When Pd4CuSb2 (P4/mmm) is calculated with DFT-r2SCAN, the absorptive part of the interband relative permittivity at 0.5 eV is 65, the absorptive part of the interband relative permittivity at 0.75 eV is 18, the absorptive part of the interband relative permittivity at 1 eV is 8.3, the absorptive part of the interband relative permittivity at 1.25 eV is 4.8, the absorptive part of the interband relative permittivity at 1.5 eV is 3.5 and the absorptive part of the interband relative permittivity at 2 eV is 5.7.